When Al₂B₂N₃As (space group No. 25) is calculated with r2SCAN+rVV10, the atomic volume is 9.9 A^3/atom.

When NbRu₃O₈ (space group No. 65) is calculated with GGA-PBE, the E_f is -1.48 eV/atom.

We ran MS2 on SnGe₂SiO₈ (space group No. 12) (biaxial ε_∥ = +1%, (001) plane) and found that its m_e* is 0.24 m_0.

We ran PET-OMat-S (machine-learned potential) on MnFePt₆ (space group No. 123) (biaxial ε_∥ = +1%, (001) plane) and found that its atomic volume is 15.1 A^3/atom.